First-principles data

the reaction CH3C(O)2CHC(CH3)O* → acac* + O* on Ru(0001) (acac: acetylacetonate) was studied in harmonic transition-state theory on r²SCAN+rVV10//rev-vdW-DF2 (remark: the same calculation in rev-vdW-DF2 missed its lab check on barriers), where its log10(k_f/s⁻¹) at 200 °C equals 11.5, its log10(k_f/s⁻¹) at 300 °C equals 11.9, its log10(k_f/s⁻¹) at 400 °C equals 12.1 and its base-10 logarithm of the per-site reverse rate constant in s⁻¹ at 300 °C and unit coverages equals 0.9.
the reaction Mo(C2H5)Cp2Cl* → Mo(C2H4)Cp2Cl* + H* on Mo(110) was studied in harmonic transition-state theory on RPBE//rev-vdW-DF2 (remark: the barrier may be far too high, as the path may not begin at the reactant's lowest pose; only an estimate, as no saddle converged), where its log10(k_f/s⁻¹) at 200 °C equals 7.7, its log10(k_f/s⁻¹) at 300 °C equals 8.6 and its log10(k_f/s⁻¹) at 400 °C equals 9.3.